Simulation summary

Compound	Symmetry	Case	Functional	Remark	Result
a-InGaZnO4	-	O atom (bonded to 2 In, 1 Ga and 1 Zn; 3.99 Å from the defect) at interstitial H (charge +1; as a hydroxyl; nearest metals In at 2.5 Å, In at 2.7 Å, In at 2.7 Å, Ga at 2.7 Å and Ga at 2.8 Å)	DFT (r2SCAN)	not checked against measurements; a learned potential made the glass; without the cell's charged background, about 0.2 eV higher per unit of positive charge; with the core hole its sign may differ	initial-state ΔBE(O 1s) vs. the O mean in the defect-free film 0.48 eV; defect-induced initial-state shift in the O 1s binding energy of the same atom 0.19 eV
O vacancy in amorphous In–Ga–Zn–O with a cation ratio In:Ga:Zn of 1:3:6	-	average over O sites having 3 Zn–O bonds	DFT (r2SCAN)	a learned potential made the glass; not checked against measurements	energy relative to the average O site, charge +2 -0.31 eV
boron nitride	F-43m, #216	N_B defect, most favourable atomic arrangement for each defect charge	DFT (r2SCAN)	not checked against measurements	transition level ε(+1/0) measured from the VBM 2.37 eV; pressure coefficient of the (+1/0) charge transition level with respect to the valence band edge 2 meV/GPa; pressure coefficient of the depth of the (+1/0) charge transition level below the conduction band edge 1 meV/GPa
clean Mo(110)	-	surface Mo atom (bonded to 10 Mo, and to N and Hf of the adsorbate; 0.1 Å above the adsorbate-free surface's top heavy atom) beside intact adsorbed Hf(NMe2)4, surface coverage 0.89 nm⁻²	RPBE ΔSCF on r²SCAN+rVV10 geometries	its lab check passed, but had no case like this	Fermi-referenced Mo 3d5/2 XPS binding energy calibrated to a single measured peak 227.70 eV; Mo 3d5/2 CLS relative to the substrate component -0.20 eV
gallium nitride	-	W_i defect, spin magnetic moments of 0 and 1 μB in charge states +4 and +3, respectively, metastable in charge state +3	DFT (r2SCAN)	the carrier changes its orbital on the way; from an extrapolated curve; such barriers missed their lab check, and real ones can be far lower	classical barrier to electron trapping by the defect in charge state +4, from configuration-coordinate curves 0.16 eV
amorphous In-Ga oxide (In:Ga = 1:1)	-	O atom (bonded to 3 In; to 4 In without the defect; 3.96 Å from the defect) at an O vacancy (charge +2; the missing O was bonded to 2 In and 1 Ga; nearest metals In at 2.1 Å, Ga at 2.5 Å, In at 2.6 Å, In at 3.2 Å and In at 3.3 Å)	DFT (r2SCAN)	such values missed their lab check; a learned potential made the glass; includes a lasting rearrangement of the glass; the sign means little, as η is near 1	C_Q(¹⁷O) 2.97 MHz; η_Q 0.93
gas-phase dissociative electron attachment e⁻ + GaF3(OMe2) → GaF3⁻ + Me2O	-	-	PBE0-D3(BJ)//ωB97X-D3(BJ)	not checked against measurements	minimum energy thermochemically required for the reaction at 0 K -0.65 eV
gas-phase dissociative ionization e⁻ + Sb(SiMe3)3 → Sb(SiMe3)2 + SiMe3⁺ + 2 e⁻	-	-	ωB97M-V//ωB97X-D3(BJ)	not checked against measurements	minimum energy thermochemically required for the reaction at 0 K 8.86 eV
gaseous SiCl2(NiPr2)	-	name: dichloro(diisopropylamido)silicon	ωB97X-D3(BJ)	-	min. Si-Cl distance (centre to ligand) 2.063 Å; maximum Si–Cl distance (central atom to ligand) 2.077 Å; R_Si–N 1.705 Å; Cl–Si–Cl valence angle 106 deg; smallest angle subtended at silicon by its chlorine and nitrogen neighbours 109 deg; largest chlorine–silicon–nitrogen bond angle 112 deg
a-In-Ga-O (In:Ga = 1:5) containing an O_i defect	-	site relaxing to a peroxide at q = 0, first O: d(O–Ga) = 1.95, 1.98 Å, second O: d(O–Ga) = 1.92 Å, d(O–In) = 2.58 Å	HISS	a learned potential made the glass; not checked against measurements, and a related check on crystals missed; a single hole may be bound too weakly; one site in one model	effective correlation energy U -0.39 eV
alpha-quartz SiO2	P3221	Al on Si's site next to a vacancy of O, in its lowest form at each charge	DD-r²SCAN	not checked against measurements	lowest principal elastic dipole moment at charge -1 and E_F = E_v (positive sign: defect expands the lattice) -3.1 eV; intermediate principal value of the elastic dipole tensor (positive = expansive) for charge state -1, Fermi level at the VBM 1.7 eV; maximum eigenvalue of the elastic dipole tensor P_ij for q = -1 and E_F = E_VBM (positive = expansive) 4.3 eV
CCl2BrI⁺ → I⁺ + CCl2Br in the gas phase	-	-	ωB97M-V//ωB97X-D3(BJ)	not checked against measurements; the ion is at best metastable	0 K dissociation energy 2.31 eV
clean (010) face of orthorhombic NiSi (Pnma, shortest axis b)	-	surface Si atom (bonded to 4 Ni, and to S of the adsorbate; level with the adsorbate-free surface's top heavy atom) beside reacted EtSH (split into C2H5S (on Si) and H (on Si)), surface coverage 0.89 nm⁻²	r²SCAN+rVV10	the thin slab distorts; the surface is metastable, as it has a lower form; other products may be lower	shortest Si–Ni bond length 2.27 Å; maximum bond distance r_max(Si–Ni) 2.34 Å; interatomic distance of the Si-S bond (substrate to adsorbate) 2.32 Å
otherwise H-covered Si(111)	-	band of the Si-H stretch of SiH bonded to three Si (one mode per cell) at the reacting site after the step SiH4(g) → SiH3* + H* (at two neighbouring top atoms (bare Si and bare Si)), 1.2 nm² cell	r²SCAN+rVV10	not checked against measurements; this method's intensities are noisy on Si and Ge, and weak ones by twofold or more; the product may have lower forms	integrated IR absorption intensity per cell, polarised along the surface normal 10 km/mol
amorphous Al2O3 with 7.2 OH per 100 Å² of surface	-	MoOCl4 adsorbed on a full inhibitor layer of acetic acid (bound by AcOH + OH* → C2H3O2* + H2O; 5.4 per nm²), slab cell with a surface area of 1.11 nm²	HSE06-D3(BJ)//r²SCAN+rVV10	not checked against measurements; one patch of a glass that a learned potential made; the reference layer relaxed to a lower form; the slab has a lower form	ΔE_ads for the molecularly adsorbed state (negative = stable) -1.00 eV
a-In–Ga–Zn–O with cation ratio In:Ga:Zn = 1:1:4	-	O atom (of those within 4 Å) whose 1s level changes most at an O vacancy (charge 0)	HSE06 ΔSCF on r²SCAN geometries	not checked against measurements; a learned potential made the glass; some sites may ionize in a larger cell; some sites include a lasting rearrangement of the glass	site-averaged O 1s CLS (16 sites, site BE minus mean O BE in the defect-free film) -0.07 eV; O 1s chemical shift with respect to the average O 1s binding energy in the defect-free film, lowest of 16 sites -0.62 eV; highest O 1s core-level shift among 16 sites, relative to the mean O 1s binding energy of the defect-free film 0.45 eV; 1σ scatter in ΔE_B(O 1s) over 16 sites 0.35 eV; mean core-level binding-energy shift ΔE_B of O 1s (4 sites bonded to 1 Ga and 3 Zn, zero at the O average of the defect-free film) 0.12 eV; mean shift in O 1s core-electron binding energy (ΔCEBE) across the 4 sites whose first coordination shell is 4 Zn, measured from the O average in the defect-free film -0.10 eV
gas-phase reaction TaCl4(NEtMe) → TaHCl4 + MeN=CHMe	-	-	ωB97M(2)//PBE0-D3(BJ)	not checked against measurements	heat of reaction at 298 K (ΔH, negative if exothermic) 200.4 kJ mol⁻¹
reaction Zr(SH)4(g) + e⁻ → Zr(SH)3⁺(g) + SH(g) + 2e⁻	-	-	r²SCAN-D4//ωB97X-D3(BJ)	not checked against measurements	minimum energy thermochemically required for the reaction at 0 K 10.72 eV
gaseous Fe(acac)⁻	-	quintet, anion of: (acetylacetonato)iron	B2GP-PLYP-D3(BJ)//ωB97X-D3(BJ)	the triplet is spin-contaminated, so the true gap may differ much	E_el(S = 1) − E_el(S = 2) 0.36 eV
chlorine impurity at the CSL Σ9 (114)[1-10] symmetric tilt boundary in fcc copper	-	solute coverage of one atom per 1.08 nm²	RPBE	only its sign in r2SCAN was checked against measurements	Rice-Wang change in cleavage work per impurity atom (negative when embrittling), impurity at its minimum-energy site on either cleaved surface -3.12 eV
dissociative electron attachment to gas-phase InF2(OH) forming OH⁻ and InF2	-	-	r²SCAN-D4//ωB97X-D3(BJ)	not checked against measurements	minimum energy thermochemically required for the reaction at 0 K 1.63 eV
aqueous species Ge(C2H3O2)(OH)5²⁻	-	octahedral, singlet, ligand bound by 1 carboxyl O; ligand, in any protonation state: acetate	B3LYP-D4/C-PCM with 12 explicit outer waters	-	average distance from germanium to the coordinated carboxyl oxygen 2.070 Å; average germanium–hydroxide bond distance 1.894 Å; n_HB donated to outer-shell waters 1; count of accepted hydrogen bonds from outer-sphere water 10
zb-GaN with 12.5% of the cations replaced by Ca and 4.17% of the N sites left vacant for charge compensation	-	fully relaxed, single Ga42Ca6N46 SQS	DFT (LDA)	not checked against measurements	unit-cell parameter a 4.538 Å
an isolated pair of neutral Te and Ta atoms	-	lowest electronic state found, positive if the Ta end is positive	scalar-relativistic r²SCAN	-	dipole moment at a separation of 0.4 Å 1.23 D; dipole moment at a separation of 0.45 Å 3.50 D; dipole moment at a separation of 0.5 Å 0.44 D; dipole moment at a separation of 0.6 Å 1.99 D; dipole moment at a separation of 0.7 Å 0.82 D; dipole moment at a separation of 0.8 Å 0.21 D
reaction Rh(C2H4)2(Cp)* → Rh(cyclo[CCHCHCHCH])(C2H4)2* + H* on Rh(211) precovered with 15.7 H per nm²	-	lateral cell area: 1.78 nm²	r²SCAN+rVV10//rev-vdW-DF2	the same calculation in rev-vdW-DF2 missed its lab check on clean surfaces' barriers; the slab's lower magnetic state isn't used	forward activation barrier from the adsorbed reactant 0.43 eV
CH adsorbed on Al-terminated θ-CuAl2(001)	-	-	RPBE//rev-vdW-DF2	the same calculation in rev-vdW-DF2 missed its lab check	formation energy relative to CH4(g) and H2(g) 0.98 eV
ditantalum nitride	P-31m, #162	Ti dissolved, chemical potentials bounded by the elemental phases or spontaneous vacancy formation, competing compounds not considered	DFT (r2SCAN)	not checked against measurements; a lower, disordered structure isn't counted; this route is in doubt	equilibrium interstitial diffusion activation energy Q in the Ta-rich limit, measured from its lowest-energy site 8.86 eV; equilibrium interstitial diffusion activation energy Q in the N-rich limit, measured from its lowest-energy site 10.41 eV
the gas-phase reaction Ir(CH2CHCHCH2)Cp → IrCp + CH2CHCHCH2	-	-	ωB97M-V//PBE0-D3(BJ) in PySCF	not checked against measurements	ΔH_rxn at 298 K 438.3 kJ mol⁻¹
bare Ru(0001)	-	reaction Hf(MeCp)2Me(OMe) → C14H19HfO* + H* (by C-H scission; Hf(MeCp)2Me(OMe) = methoxo(methyl)bis(methylcyclopentadienyl)hafnium) at a full inhibitor layer of (dimethylamino)trimethylsilane (bound by SiMe3(NMe2) → SiC5H14N* + ½ H2; 1.9 per nm²), less one molecule per cell,, 1.57 nm² cell	optB88-vdW//r²SCAN+rVV10	not checked against measurements; an unconfirmed saddle; other bonds change too; the inhibitors move aside, over an unknown barrier	saddle-point energy relative to the isolated reactants -1.18 eV; ΔE‡ shift of the TS level by the inhibitor (inhibited − uninhibited, best site on each) 0.39 eV
[Cu(OH)(H2O)](aq)	-	S = 0 state in a linear coordination environment	B3LYP-D4/C-PCM with no outer waters	-	oxygen–hydrogen bond length for the most positive hydrogen 0.973 Å; zero-point vibrational energy 96.3 kJ mol⁻¹; CN_Cu 2
rs-Al0.75Sc0.25N doped with 18.8 cat.% Ca and compensated by V_N on 6.25% of the N sites	-	fully relaxed, single Al27Sc12Ca9N45 SQS	HSE06 on r²SCAN+rVV10 geometries	the same calculation in r2SCAN+rVV10 missed its lab check	energy referenced to the wurtzite polymorph 50.1 meV per formula unit
polar orthorhombic (Pca21) Hf0.5Zr0.5O2 with Ga on 9.38% of the cation sites and V on 9.38% of the cation sites	-	fully relaxed, single Hf13Zr13Ga3V3O64 SQS	r²SCAN+rVV10	-	unit-cell volume per cation site 33.21 Å3; mean polar displacement of the anions from their fluorite sites 0.190 Å